{"formula": "Hf2SSe3", "sg": "P21/m", "case": "sheet, 1 layer", "xc": "r2SCAN+D3(BJ)", "ionization potential [eV]": 6.01}
{"formula": "SnTeS4", "sg": "#31", "case": "atomically thin sheet, 1 layer", "xc": "PBEsol+D3(BJ)", "electron affinity [eV]": 5.17}
{"formula": "SnIr2LaSb", "sg": "#67", "case": "substitutional Ge on the Sn site, 1 in 6", "xc": "PET-OMAD-S (machine-learned potential)", "substitution energy [eV]": -0.25}
{"formula": "FeMnLaSi2(100) slab", "sg": "#119", "case": "5.9 Å film", "xc": "DFT-PBEsol", "work function [eV]": 3.66}
{"formula": "TaTi(100) slab", "sg": "#65", "case": "9.3 Å film", "xc": "r2SCAN+SOC", "remark": "doubtful: the cells may differ in a second way, such as a distortion that only some of them made, so their differences needn't come from the stated change", "work function [eV]": 4.56}
{"formula": "W2NbTaC3", "sg": "#160", "case": "substitutional N on the C site (site 3 of 3), 1 in 12", "xc": "DFT-PBEsol", "density of states within about 0.4 eV of the Fermi level [states/eV per atom]": 0.447}
{"formula": "ordered Sn0.3125Ge0.5625Si0.125", "sg": "#8", "xc": "DFT (r2SCAN)", "density of states within about 0.4 eV of the Fermi level [states/eV per atom]": 0.075}
{"formula": "Al2Co2Ti", "sg": "#139", "case": "neutral Al-site vacancy, 25-atom cell", "xc": "DFT (r2SCAN)", "mean outward shift of the defect site's first shell of neighbours [Å]": -0.017, "largest shift of a host atom [Å]": 0.048}